{"compound": "tetragonal copper iron diselenide", "space_group": "P-4m2, No. 115", "measured": "CuFeSe2 (eskebornite, Pm-3m): density = 5.44 g/cm³ (calculated from X-ray cell)", "method": "r2SCAN", "density [g/cm³]": 5.46, "energy relative to competing phases [meV atom⁻¹]": 31, "cohesive energy per atom [eV/atom]": 3.76}
{"compound": "triclinic ordered CaSn0.5Si0.5O2I", "space_group": "P-1, No. 2", "method": "r²SCAN+rVV10", "E_form [eV/atom]": -2.49}
{"compound": "(100)-oriented tetragonal ZnCoS2 surface", "space_group": "P-4m2, No. 115", "method": "r2SCAN", "surface energy σ [J m⁻²]": 0.69}
{"compound": "tetragonal TiNb4Al", "space_group": "P4/mmm, No. 123", "method": "LDA", "cell volume per atom [Å³/atom]": 16.6}